formula	symmetry	theory	bulk modulus B_0 [GPa]
Al₂NiMn₂B₂	Cmmm	DFT-r2SCAN	140
V₂Mn₂BaO₈	R3̄	r²SCAN+U	72